Calculated properties

* Ta4ZnGaC2 (P-6m2), (11-20) surface, 6.2 Å film: HSE06 (remark: doubtful: it includes the strain energy of another functional's geometry) surface energy per unit area 2.83 J/m²
* orthorhombic MgCd₂O₃ (Cmc2₁), (100) surface plane, 15.8 Å film: SevenNet-l3i5+D3(BJ) (machine-learned potential) surface energy per unit area 1.05 J/m²